Calculated properties

Al(C2H5)2(hfac) adsorbed on Al/Cu-terminated θ-CuAl2(101) (hfac: hexafluoroacetylacetonate) was studied in detailed balance with unit sticking on r2SCAN+rVV10//rev-vdW-DF2 (remark: the same calculation in rev-vdW-DF2 missed its lab check on binding energies), where its log10 k_des(200 °C) in s⁻¹ equals -1.7, its log10 k_des(300 °C) in s⁻¹ equals 2.1 and its log10 k_des(400 °C) in s⁻¹ equals 4.7.
CH2CHNCH2 adsorbate on Ni2Al3(10-11), Al-terminated was studied in detailed balance with unit sticking on RPBE//rev-vdW-DF2 (remark: the same calculation in rev-vdW-DF2 missed its lab check on binding energies), where its log10 k_des(200 °C) in s⁻¹ equals -5.2, its log10 k_des(300 °C) in s⁻¹ equals -1.1 and its log10 k_des(400 °C) in s⁻¹ equals 1.8.
Within detailed balance with unit sticking on RPBE//rev-vdW-DF2, CH2NH on the Al/Cu-terminated η2-CuAl(001) surface, with a the longest and b the shortest cell axis (remark: the same calculation in rev-vdW-DF2 missed its lab check on binding energies) is found to have a log10 k_des(200 °C) in s⁻¹ of 2.6, a log10 k_des(300 °C) in s⁻¹ of 5.3 and a log10 k_des(400 °C) in s⁻¹ of 7.1.
Within detailed balance with unit sticking on optB88-vdW//rev-vdW-DF2, Al(N(CH3)2)2Cp/NiAl(100) (Al-terminated) (remark: the same calculation in rev-vdW-DF2 missed its lab check on binding energies; an adsorbate's ring lies on the surface, and has nearly left its metal) is found to have a log10 k_des(200 °C) in s⁻¹ of -23.8, a log10 k_des(300 °C) in s⁻¹ of -15.6 and a log10 k_des(400 °C) in s⁻¹ of -9.9.
Within detailed balance with unit sticking on rev-vdW-DF2, Hacac adsorbed on Co/Si-terminated CoSi2(110) (Hacac: acetylacetone (enol)) (remark: this method missed its lab check on binding energies) is found to have a log10 k_des(200 °C) in s⁻¹ of 3.6, a log10 k_des(300 °C) in s⁻¹ of 6.6 and a log10 k_des(400 °C) in s⁻¹ of 8.6.
CH3NH2 adsorbed on Al/Ru-terminated RuAl(110) was studied in detailed balance with unit sticking on RPBE//rev-vdW-DF2 (remark: the same calculation in rev-vdW-DF2 missed its lab check on binding energies), where its log10 k_des(200 °C) in s⁻¹ equals 10.9, its log10 k_des(300 °C) in s⁻¹ equals 11.8 and its log10 k_des(400 °C) in s⁻¹ equals 12.4.